First-principles data

Compound  Symmetry  System  Theory  Energy of formation [eV]
ZrSnS2Te2  P-3m1, #164  neutral S-on-Sn antisite, 24-atom supercell, elemental reference states  rev-vdW-DF2  0.6